First-principles data

diamond cubic silicon, complex formed by Ni at an interstitial site and substitutional B, charge -1, atom: Ni with 1 B at 2.02 Å and 6 Si at 2.37 to 2.48 Å, part of the defect / HSE06 ΔSCF on r2SCAN geometries (remark: such values missed their lab check, which had only other elements; one k-point can split like atoms by about 0.3 eV) / Ni 2p XPS chemical shift vs. interstitial Ni (q = 0): -0.63 eV